Calculated properties

DFT-HSE06 gives FeMnNi2 (P4/mmm) (remark: doubtful: it includes the strain energy of another functional's geometry) a mixing enthalpy with respect to P4/mmm NiFe and P4/mmm NiMn of 265.4 meV/atom.
mBEEF gives FeMn3Ni4 (I4/mmm) (remark: doubtful: it includes the strain energy of another functional's geometry) a mixing enthalpy with respect to P4/mmm NiFe and P4/mmm NiMn of 56.30 meV/atom.